First-principles data

Task: estimate the DD-r²SCAN result for Li(Al)-v(N) in wurtzite aluminium nitride (lowest formation energy configuration for each q) (remark: not checked against measurements).
Answer: (0/+) CTL above the VBM 2.28 eV, pressure derivative of the (+1/0) level position above the valence-band maximum -24 meV/GPa and ∂(E_CBM − ε(+1/0))/∂P 68 meV/GPa